DFT results

We ran LAK with a full core hole on r2SCAN geometries on an O atom (neighbours Zn at 1.86 Å (which has 3 O), Zn at 1.93 Å (4 O), In at 2.05 Å (5 O)) in amorphous InGaZnO4 of low density (4.75 g/cm³) (defect-free, quenched sample 1, 1 eV broadening, energy scale calibrated to ZnO's measured peak) (remark: not checked against measurements; a learned potential made the glass) and found that its oxygen K-edge photoabsorption cross section at peak 1 of 3 is 1.11 Mb, its peak absorption cross section at the oxygen K edge (2nd peak out of 3) is 0.72 Mb and its maximum cross-section of the 3rd of 3 peaks in the O K-edge absorption spectrum is 0.43 Mb.